DFT results

According to PET-OMat-S (machine-learned potential), tetragonal Co1 Hf1 Sc1 Zn1 in P4mm has a bulk modulus B of 99 GPa.
According to PET-OMAD-S (machine-learned potential), tetragonal ordered MgS0.8Te0.2 in I4/m has a bulk modulus B of 65 GPa.
At the GGA-PBEsol level, orthorhombic Au1 Cs1 Te2 Zn1 in Cmme shows a bulk modulus B of 19 GPa.
According to GGA-PBEsol, cubic Hf6 In2 N1 in Fm-3m has a bulk modulus B of 138 GPa.
According to MACE-MPA-0 (machine-learned potential), cubic Ag3 Na1 Se4 Zr1 in P-43m has a bulk modulus B of 30 GPa.
At the PET-OMat-S (machine-learned potential) level, rhombohedral C2 Mn3 in R-3c shows a bulk modulus B of 193 GPa.
According to MACE-MPA-0 (machine-learned potential), tetragonal F1 Mn1 O3 Sr2 in P4/nmm (remark: not the ground state) has a bulk modulus B of 92 GPa.
At the GGA-PBEsol level, orthorhombic Cu1 Pd12 Pt1 Ta1 V1 in Immm shows a bulk modulus B of 217 GPa.
According to PET-OMat-S (machine-learned potential), tetragonal Cd1 Sn4 Te5 in I4/mmm has a bulk modulus B of 40 GPa.
According to SevenNet-0 (machine-learned potential), orthorhombic ordered Sr0.5Ca2.5Sn5 in Amm2 has a bulk modulus B of 31 GPa.
According to GGA-PBEsol, rhombohedral Al4 Ge2 Rh1 Y1 in R-3m has a bulk modulus B of 94 GPa.
According to rigid-ion Morse (force field), orthorhombic Ge1 Mg1 O4 Zn1 in Imma has a bulk modulus B of 177 GPa.
At the GGA-PBEsol level, orthorhombic Al1 C1 Y1 in Cmcm shows a bulk modulus B of 107 GPa.
According to MACE-MPA-0 (machine-learned potential), triclinic Ca1 Ge1 O7 Si1 Zr1 in P1 has a bulk modulus B of 128 GPa.
According to PET-MAD-S 1.6+D3(BJ) (machine-learned potential), orthorhombic As1 Ba2 Bi1 Cd1 in Cmc21 has a bulk modulus B of 34 GPa.
At the r2SCAN meta-GGA level, BaSrIrGa in Cm shows a bulk modulus B of 25 GPa.
At the GGA-PBEsol level, tetragonal Mo1 O4 Sn1 in I41md (remark: not the ground state) shows a bulk modulus B of 217 GPa.
According to SevenNet-l3i5 (machine-learned potential), tetragonal Br1 F1 Rb1 in I4/mmm has a bulk modulus B of 18 GPa.
According to PET-OMat-S (machine-learned potential), tetragonal Cu2 Mo1 Ti3 in P4/mmm has a bulk modulus B of 132 GPa.
According to PET-OMat-S (machine-learned potential), trigonal C3 Ge2 S3 Si1 Zn3 in P31m has a bulk modulus B of 110 GPa.
At the MACE-MPA-0 (machine-learned potential) level, tetragonal Ag4 Co1 Sc5 in P4/mmm shows a bulk modulus B of 75 GPa.
According to r2SCAN meta-GGA, orthorhombic As1 Ge1 Mg1 P1 in I212121 has a bulk modulus B of 66 GPa.
According to r2SCAN meta-GGA, ZrTi2Pt4Si4 in Imm2 has a bulk modulus B of 197 GPa.
According to GGA-PBEsol, rhombohedral Ba2 Cu1 Pt3 in R-3m has a bulk modulus B of 107 GPa.
At the SevenNet-0+D3(BJ) (machine-learned potential) level, monoclinic Hf4 S1 Se1 Te6 in Pm shows a bulk modulus B of 41 GPa.
At the SevenNet-0 (machine-learned potential) level, Sc4CuAg3O8 in Imm2 shows a bulk modulus B of 126 GPa.
At the r2SCAN meta-GGA level, orthorhombic Ag2 Cd6 Sr1 Zn2 in Amm2 shows a bulk modulus B of 59 GPa.
According to GGA-PBEsol, rhombohedral Co1 La2 O12 Sr2 Te2 in R-3 has a bulk modulus B of 109 GPa.
According to rVV10, monoclinic Pt1 S6 Ta2 in C2/m has a bulk modulus B of 49 GPa.
At the GGA-PBEsol level, Hf4GeSi in I422 shows a bulk modulus B of 148 GPa.
At the SevenNet-l3i5 (machine-learned potential) level, monoclinic ordered ZnSe0.375Te0.625 in Cm shows a bulk modulus B of 48 GPa.
At the MACE-MPA-0 (machine-learned potential) level, tetragonal Ag2 Cu1 Sn1 Te4 in I-42m shows a bulk modulus B of 38 GPa.